Calculated properties

| compound | space group | theory | result |
|---|---|---|---|
| La2NiSb4 | P-4m2 | r²SCAN+rVV10 | average atomic basin volume of lanthanum from Bader analysis 22.9 Å³; average atomic basin volume of nickel from Bader analysis 15.2 Å³; average atomic basin volume of antimony from Bader analysis 32.6 Å³ |
| Mn14FeCo | P4/mmm | r²SCAN | average atomic basin volume of manganese from Bader analysis 13.7 Å³; average atomic basin volume of iron from Bader analysis 14.2 Å³; average atomic basin volume of cobalt from Bader analysis 14.5 Å³ |
| KMg3In2 | Immm | r²SCAN | average atomic basin volume of potassium from Bader analysis 23.0 Å³; average atomic basin volume of magnesium from Bader analysis 10.6 Å³; average atomic basin volume of indium from Bader analysis 56.0 Å³ |
| AgNpBr6 | C2/m | r²SCAN+rVV10 | average atomic basin volume of silver from Bader analysis 18.3 Å³; average atomic basin volume of neptunium from Bader analysis 19.1 Å³; average atomic basin volume of bromine from Bader analysis 35.6 Å³ |
| La8PtGe5 | I-4 | r²SCAN | average atomic basin volume of lanthanum from Bader analysis 24.7 Å³; average atomic basin volume of platinum from Bader analysis 35.1 Å³; average atomic basin volume of germanium from Bader analysis 35.3 Å³ |
| Ni3AsS | Pmc21 | r²SCAN | average atomic basin volume of nickel from Bader analysis 11.2 Å³; average atomic basin volume of arsenic from Bader analysis 16.9 Å³; average atomic basin volume of sulfur from Bader analysis 18.4 Å³ |
| NbPd7Pt4 | P-1 | r²SCAN | average atomic basin volume of niobium from Bader analysis 12.0 Å³; average atomic basin volume of palladium from Bader analysis 14.7 Å³; average atomic basin volume of platinum from Bader analysis 16.7 Å³ |
| ScIr2Ga | Fm-3m | r²SCAN | average atomic basin volume of scandium from Bader analysis 8.8 Å³; average atomic basin volume of iridium from Bader analysis 20.0 Å³; average atomic basin volume of gallium from Bader analysis 11.2 Å³ |
| InGeF5 | Immm | r²SCAN | average atomic basin volume of indium from Bader analysis 11.1 Å³; average atomic basin volume of germanium from Bader analysis 15.9 Å³; average atomic basin volume of fluorine from Bader analysis 16.9 Å³ |
| Cu3Au-type HfIr3 | - | r²SCAN | average atomic basin volume of hafnium from Bader analysis 10.8 Å³; average atomic basin volume of iridium from Bader analysis 16.8 Å³ |
| SrYb(CN2)Cl2 | Cm | r²SCAN | average atomic basin volume of strontium from Bader analysis 18.0 Å³; average atomic basin volume of ytterbium from Bader analysis 16.4 Å³; average atomic basin volume of carbon from Bader analysis 6.3 Å³; average atomic basin volume of nitrogen from Bader analysis 17.3 Å³; average atomic basin volume of chlorine from Bader analysis 30.6 Å³ |
| Ru3Rh | P63/mmc | r²SCAN | average atomic basin volume of ruthenium from Bader analysis 13.5 Å³; average atomic basin volume of rhodium from Bader analysis 13.7 Å³ |
| ZnAlSn2As4 | I-42m | r²SCAN+rVV10 | average atomic basin volume of zinc from Bader analysis 16.3 Å³; average atomic basin volume of aluminum from Bader analysis 7.9 Å³; average atomic basin volume of tin from Bader analysis 26.0 Å³; average atomic basin volume of arsenic from Bader analysis 32.7 Å³ |
| CsNa3Hg4F12 | Im-3 | r²SCAN | average atomic basin volume of cesium from Bader analysis 29.9 Å³; average atomic basin volume of sodium from Bader analysis 9.4 Å³; average atomic basin volume of mercury from Bader analysis 18.2 Å³; average atomic basin volume of fluorine from Bader analysis 16.0 Å³ |
| Sc4Sb2AsTe | P2/m | r²SCAN | average atomic basin volume of scandium from Bader analysis 12.0 Å³; average atomic basin volume of antimony from Bader analysis 37.6 Å³; average atomic basin volume of arsenic from Bader analysis 33.1 Å³; average atomic basin volume of tellurium from Bader analysis 36.8 Å³ |
| Sr2PdZn6 | P-3m1 | r²SCAN | average atomic basin volume of strontium from Bader analysis 18.7 Å³; average atomic basin volume of palladium from Bader analysis 25.1 Å³; average atomic basin volume of zinc from Bader analysis 19.3 Å³ |